First-principles data

According to r²SCAN, a two-dimensional crystal of GeAsSe has an ionisation energy of 4.94 eV. At the r²SCAN level, the (100) surface of alpha-TeO2 (P41212) (9.7 Å film) shows an ionisation energy of 6.01 eV. According to optB86b-vdW, a two-dimensional crystal of trigonal NiSe2 (nickel diselenide) (No. 164) (1-layer-thick film) has an ionisation energy of 5.08 eV. At the PBEsol level, the monoclinic ordered GeS0.5Te0.5(0 1 0) surface (No. 11) (film thickness 10.0 Å) shows an ionisation energy of 4.66 eV. At the rVV10 level, a two-dimensional crystal of triclinic PdSe6I2 (No. 2) (4-layer) shows an ionisation energy of 5.49 eV. At the HSE06 level, the tetragonal LaYBC2(1 0 0) surface (No. 107) (film thickness 7.5 Å) shows an ionisation energy of 3.80 eV. At the TASK level, a (110) film of Cs2Ga2As2O (about 8 Å thick (on the ordered crystal's own axes)) shows an ionisation energy of 2.95 eV. At the WC level, the monoclinic MgBe2S3(0 1 0) surface (No. 9) (film thickness 5.5 Å) shows an ionisation energy of 5.92 eV. At the r²SCAN level, the rhombohedral K2MnGeF6(10-10) surface (No. 148) (film thickness 7.0 Å) shows an ionisation energy of 4.77 eV. According to HSE06, the (0 1 0) surface of orthorhombic Mg2SiO4 (magnesium orthosilicate) (No. 70) (film thickness 9.3 Å) has an ionisation energy of 8.57 eV. At the HSE06 level, a slab cut parallel to the (10-10) plane of Na3Sr3Sb2Bi (~14 Å thick, indexed on the ordered crystal's axes) shows an ionisation energy of 3.01 eV. According to PBEsol, the (1 0 0) surface of orthorhombic Cu2O (cuprous oxide) (No. 63) (film thickness 7.4 Å) has an ionisation energy of 5.34 eV. In the lab, Cu2O (Pn-3m) shows an ionisation energy of 5.4 eV. At the HSE06 level, a slab cut parallel to the (100) plane of TaAsO5 (ca. 10 Å thick, in the ordered crystal's own setting, outermost O sites occupied by S) shows an ionisation energy of 6.95 eV. At the r²SCAN level, the orthorhombic LaCrS3(0 1 0) surface (No. 62) (film thickness 5.7 Å) shows an ionisation energy of 5.15 eV. According to r²SCAN, a two-dimensional crystal of trigonal SbSeCl (No. 156) (2-layer) (remark: doubtful) has an ionisation energy of 5.18 eV. According to HLE16, the orthorhombic ordered Hg0.5Zn0.5Se(1 0 0) surface (No. 33) (film thickness 14.3 Å) has an ionisation energy of 7.12 eV.